{"formula": "InGaZnO4 in the amorphous state", "case": "Ga atom (bonded to 4 O; 2.66 Å from the defect) at interstitial H (charge -1; as a hydroxyl; nearest metals Ga at 2.3 Å, Ga at 2.4 Å, Ga at 2.7 Å, Zn at 2.7 Å and Zn at 2.7 Å)", "xc": "r2SCAN meta-GGA", "remark": "not checked against measurements; a learned potential made the glass; the structure isn't a minimum in HSE06; it may ionize in a larger cell; metals trap two of the electrons, and in HSE06 such forms are almost never as stable as charge +1; includes a lasting rearrangement of the glass; without the cell's charged background, about 0.2 eV higher per unit of positive charge; with the core hole its sign may differ", "initial-state Ga 1s core-level shift (CLS) from the mean Ga binding energy in the defect-free film [eV]": 0.31, "initial-state contribution to the Ga 1s binding energy shift, referenced to the same atom with no defect present [eV]": 0.20}
{"formula": "bare Cu(111)", "case": "surface Cu atom (bonded to 9 Cu, and to P of the adsorbate; level with the adsorbate-free surface's top heavy atom) beside reacted POCl3 (split into Cl2OP (on Cu) and Cl (on Cu)), coverage 1.14 per nm²", "xc": "r2SCAN+rVV10", "remark": "other products may be lower", "shortest Cu–Cu bond length [Å]": 2.47, "Cu-Cu bond length (max) [Å]": 2.61, "Cu–P bond length to the adsorbate [Å]": 2.20}